{"compound": "Li₈S₃O", "space_group": "Pm3̄m", "method": "r²SCAN", "E_f [eV per atom]": -1.6}
{"compound": "ordered SnS₁.₂₅Se₀.₇₅", "space_group": "Cm", "system": "Cm order with 46% unlike pairs", "method": "LDA", "remark": "doubtful: it includes the strain energy of another functional's geometry", "E_f [eV per atom]": -0.4}
{"compound": "tin molybdenum sulfide (SnMo₃S₈)", "space_group": "Imm2", "method": "LDA", "E_f [eV per atom]": -0.9}
{"compound": "CPb₃", "space_group": "P4̄m2", "method": "PBE", "E_f [eV per atom]": 0.8}
{"compound": "copper tin oxide (CuSn₃O₄)", "space_group": "P4mm", "method": "rev-vdW-DF2", "E_f [eV per atom]": -1.2}
{"compound": "NbRu2Al", "space_group": "P4/mmm", "method": "PBE", "E_f [eV per atom]": -0.6}
{"compound": "intermetallic V₄Ag₅", "space_group": "I4/mmm", "method": "PET-MAD-S 1.6 (machine-learned potential)", "E_f [eV per atom]": 0.2}
{"compound": "intermetallic Ru₂CoSn", "space_group": "Fm3̄m", "method": "rev-vdW-DF2", "E_f [eV per atom]": 0.2}